Simulation summary

homogeneous gas reaction in which RhCl(PF3) oxidatively adds SiHCl3 to afford RhH(SiCl3)Cl(PF3) | PW6B95-D3(BJ)//ωB97X-D3(BJ) (remark: the same calculation in ωB97M-V missed its lab check on transition metals' reaction enthalpies) | reaction enthalpy at 298 K -177.9 kJ/mol
Rh(acac)(cod)(g) + H2O2(g) → Rh(OOH)(cod)(g) + Hacac(g), Hacac: acetylacetone (enol), acac: acetylacetonate, cod: 1,5-cyclooctadiene | PW6B95-D3(BJ)//ωB97X-D3(BJ) (remark: the same calculation in ωB97M-V missed its lab check on transition metals' reaction enthalpies) | reaction enthalpy at 298 K 93.4 kJ/mol
ligand redistribution RuCl2(CO)3(g) + Zn(C2H5)2(g) → Ru(C2H5)Cl(CO)3(g) + Zn(C2H5)Cl(g) | ωB97M-V//ωB97X-D3(BJ) (remark: not checked against measurements) | reaction enthalpy at 298 K -116.0 kJ/mol | Gibbs energy of reaction at 100 °C and 1 bar -107.6 kJ/mol | Gibbs energy of reaction at 200 °C and 1 bar -105.9 kJ/mol | Gibbs energy of reaction at 300 °C and 1 bar -104.2 kJ/mol | Gibbs energy of reaction at 400 °C and 1 bar -102.6 kJ/mol
gas-phase Sn(N(CH3)2)4 + CH3OH → Sn(N(CH3)2)3(CH3O) + HN(CH3)2 | PW6B95-D3(BJ)//ωB97X-D3(BJ) | reaction enthalpy at 298 K -26.1 kJ/mol
the gas-phase ligand exchange Ga(C2H5)3 + SiH3N(CH3)2 → Ga(N(CH3)2)(C2H5)2 + SiH3CH2CH3 | r2SCAN-D4//ωB97X-D3(BJ) (remark: not checked against measurements) | reaction enthalpy at 298 K -23.0 kJ/mol
homogeneous gas reaction WBr5 + GeH2 → W(GeH2Br)Br4 (bond insertion) | PBE0-D3(BJ)//ωB97X-D3(BJ) (remark: the same calculation in ωB97M-V missed its lab check on transition metals' reaction enthalpies; strong spin-orbit coupling is left out; the bond is only partly broken in the product) | reaction enthalpy at 298 K -211.6 kJ/mol
protonolysis reaction WH3Cl3(g) + H2(g) → WH4Cl2(g) + HCl(g) | PW6B95-D3(BJ)//ωB97X-D3(BJ) (remark: the same calculation in ωB97M-V missed its lab check on transition metals' reaction enthalpies) | reaction enthalpy at 298 K 100.8 kJ/mol
protonolysis reaction SiH2I2(g) + PH3(g) → PH2SiHI2(g) + H2(g) | PBE0-D3(BJ)//ωB97X-D3(BJ) | reaction enthalpy at 298 K -20.3 kJ/mol
gas-phase reaction Cu[MeC(NMe)2] + Cl → Cu(CH3NC(CH3)NCH2) + HCl, Me-amd: N,N'-dimethylacetamidinate | PBE0-D3(BJ)//ωB97X-D3(BJ) (remark: the same calculation in ωB97M-V missed its lab check on transition metals' reaction enthalpies) | reaction enthalpy at 298 K -111.3 kJ/mol
gas-phase abstraction Rh(MeCp)(chd) + Cl → Rh(cyclo[C(CH2)CHCHCHCH])(chd) + HCl, chd: 1,3-cyclohexadiene | ωB97M-V//ωB97X-D3(BJ) (remark: this method missed its lab check on transition metals' reaction enthalpies) | reaction enthalpy at 298 K -47.2 kJ/mol | Gibbs energy of reaction at 100 °C and 1 bar -56.1 kJ/mol | Gibbs energy of reaction at 200 °C and 1 bar -58.7 kJ/mol | Gibbs energy of reaction at 300 °C and 1 bar -61.4 kJ/mol | Gibbs energy of reaction at 400 °C and 1 bar -64.1 kJ/mol
the gas-phase oxidative addition IrH(PF3)3 + CH3OH → IrH2(CH3O)(PF3)3 | PW6B95-D3(BJ)//ωB97X-D3(BJ) (remark: the same calculation in ωB97M-V missed its lab check on transition metals' reaction enthalpies; a species has a lower, rearranged form; strong spin-orbit coupling is left out; a species is a high-lying triplet, not what would really form) | reaction enthalpy at 298 K 252.6 kJ/mol
gas-phase ligand exchange Co(acac)2 + AlH(CH3)2 → CoH(acac) + Al(acac)(CH3)2, acac: acetylacetonate | ωB97M-V//ωB97X-D3(BJ) (remark: not checked against measurements) | reaction enthalpy at 298 K -70.1 kJ/mol | Gibbs energy of reaction at 100 °C and 1 bar -73.9 kJ/mol | Gibbs energy of reaction at 200 °C and 1 bar -75.9 kJ/mol | Gibbs energy of reaction at 300 °C and 1 bar -78.0 kJ/mol | Gibbs energy of reaction at 400 °C and 1 bar -80.4 kJ/mol
protonolysis reaction Sn(CH3)3(OH)(g) + H2O(g) → Sn(CH3)2(OH)2(g) + CH4(g) | PW6B95-D3(BJ)//ωB97X-D3(BJ) | reaction enthalpy at 298 K -58.9 kJ/mol
protonolysis reaction SiH(CH3)2(OCH3)(g) + CH3OH(g) → SiH(CH3)(OCH3)2(g) + CH4(g) | PBE0-D3(BJ)//ωB97X-D3(BJ) | reaction enthalpy at 298 K -108.0 kJ/mol
gas-phase reaction Si(CH3)2(N(CH3)2)(NH2) + NH3 = Si(CH3)(N(CH3)2)(NH2)2 + CH4 | CCSD(T)//ωB97X-D3(BJ) | reaction enthalpy at 298 K -69.5 kJ/mol
protonolysis reaction TaCl5(g) + HBr(g) → TaBrCl4(g) + HCl(g) | PBE0-D3(BJ)//ωB97X-D3(BJ) (remark: the same calculation in ωB97M-V missed its lab check on transition metals' reaction enthalpies) | reaction enthalpy at 298 K 0.8 kJ/mol
gas-phase reaction of IrF6 with CH3C(O)OH to form Ir(CH3C(O)O)F5 by proton transfer and HF elimination | PBE0-D3(BJ)//ωB97X-D3(BJ) (remark: the same calculation in ωB97M-V missed its lab check on transition metals' reaction enthalpies; strong spin-orbit coupling is left out) | reaction enthalpy at 298 K 23.3 kJ/mol
the gas-phase insertion Si(CH3)4 + SiF2 → CH3Si(CH3)2SiF2CH3 | PW6B95-D3(BJ)//ωB97X-D3(BJ) | reaction enthalpy at 298 K -133.7 kJ/mol
ligand redistribution MoHCl4(g) + BH3(g) → MoH2Cl3(g) + BH2Cl(g) | ωB97M-V//ωB97X-D3(BJ) (remark: not checked against measurements) | reaction enthalpy at 298 K -60.9 kJ/mol | Gibbs energy of reaction at 100 °C and 1 bar -71.5 kJ/mol | Gibbs energy of reaction at 200 °C and 1 bar -74.6 kJ/mol | Gibbs energy of reaction at 300 °C and 1 bar -77.6 kJ/mol | Gibbs energy of reaction at 400 °C and 1 bar -80.8 kJ/mol
ligand redistribution WH3(O)F(g) + BH3(g) → WH4(O)(g) + BH2F(g) | ωB97M-V//ωB97X-D3(BJ) (remark: not checked against measurements) | reaction enthalpy at 298 K 47.1 kJ/mol | Gibbs energy of reaction at 100 °C and 1 bar 40.4 kJ/mol | Gibbs energy of reaction at 200 °C and 1 bar 38.8 kJ/mol | Gibbs energy of reaction at 300 °C and 1 bar 37.2 kJ/mol | Gibbs energy of reaction at 400 °C and 1 bar 35.6 kJ/mol
the gas-phase protolysis TaH3Cp2 + PH3 → TaH3(PH2)Cp + CpH | r2SCAN-D4//ωB97X-D3(BJ) (remark: the same calculation in ωB97M-V missed its lab check on transition metals' reaction enthalpies) | reaction enthalpy at 298 K 201.1 kJ/mol
ligand redistribution WOF4(g) + Al(CH3)2Cl(g) → WOClF3(g) + Al(CH3)2F(g) | PW6B95-D3(BJ)//ωB97X-D3(BJ) (remark: not checked against measurements) | reaction enthalpy at 298 K -1.1 kJ/mol
gas-phase protolysis Ru(acac)2(CO)2 + H2O2 → Ru(acac)(OOH)(CO)2 + Hacac, Hacac: acetylacetone (enol), acac: acetylacetonate | PBE0-D3(BJ)//ωB97X-D3(BJ) (remark: the same calculation in ωB97M-V missed its lab check on transition metals' reaction enthalpies) | reaction enthalpy at 298 K 81.9 kJ/mol
ligand redistribution WO(CH3)F3(g) + Al(CH3)3(g) → WO(CH3)2F2(g) + Al(CH3)2F(g) | PBE0-D3(BJ)//ωB97X-D3(BJ) (remark: not checked against measurements) | reaction enthalpy at 298 K -52.5 kJ/mol
the gas-phase ligand exchange W(CH3)6 + GeH4 → WH(CH3)5 + GeH3CH3 | PBE0-D3(BJ)//ωB97X-D3(BJ) (remark: not checked against measurements) | reaction enthalpy at 298 K -35.6 kJ/mol
CpTa(CO)4 + N2H4 gas-phase protolysis to Ta(NH2NH)(CO)4 + CpH | r2SCAN-D4//ωB97X-D3(BJ) (remark: the same calculation in ωB97M-V missed its lab check on transition metals' reaction enthalpies) | reaction enthalpy at 298 K 110.0 kJ/mol
the gas-phase protolysis Mo((CH3)3CN)2(N(CH3)2)2 + H2O2 → Mo((CH3)3CN)2(N(CH3)2)(OOH) + HN(CH3)2 | PW6B95-D3(BJ)//ωB97X-D3(BJ) (remark: the same calculation in ωB97M-V missed its lab check on transition metals' reaction enthalpies) | reaction enthalpy at 298 K -36.3 kJ/mol
gas-phase reaction Al(CH3CH(CH3)O)(CH3)2 + SiCl(OSiH3)3 → Al(CH3CH(CH3)O)(CH3)Cl + Si(CH3)(OSiH3)3, second reactant: a molecular model of a chloride; surface modeled: silica | CCSD(T)//ωB97X-D3(BJ) (remark: not checked against measurements; the pair has a much lower bound form, so the molecule may stay on the site instead) | reaction enthalpy at 298 K -74.8 kJ/mol
ligand redistribution MoO2Cl2(g) + Ga(CH3)3(g) → MoO2(CH3)Cl(g) + Ga(CH3)2Cl(g) | CCSD(T)//ωB97X-D3(BJ) (remark: not checked against measurements) | reaction enthalpy at 298 K -26.0 kJ/mol
protonolysis reaction PtH3F3(g) + H2(g) → PtH4F2(g) + HF(g) | r2SCAN-D4//ωB97X-D3(BJ) (remark: the same calculation in ωB97M-V missed its lab check on transition metals' reaction enthalpies; a species has a lower, rearranged form; strong spin-orbit coupling is left out; a species is a high-lying triplet, not what would really form) | reaction enthalpy at 298 K -83.6 kJ/mol
CpTa(CO)4 + CH3OH gas-phase protolysis to Ta(CH3O)(CO)4 + CpH | PW6B95-D3(BJ)//ωB97X-D3(BJ) (remark: the same calculation in ωB97M-V missed its lab check on transition metals' reaction enthalpies) | reaction enthalpy at 298 K 116.4 kJ/mol
protonolysis reaction In(CH3)Cl2(g) + HCl(g) → InCl3(g) + CH4(g) | CCSD(T)//ωB97X-D3(BJ) | reaction enthalpy at 298 K -100.1 kJ/mol